[r2SCAN] Cu3SbS4 (P-43m), As substituting for S, 25% As: unit-cell parameter a = 5.410 Å, ⟨d⟩ from the doped site to its 4 NNs = 2.410 Å, relative change in mean atomic volume = 2.149 %
[HSE12] HfLi4Na4O8Sn (P-1, no. 2): median photon energy of the optical transitions = 11.05 eV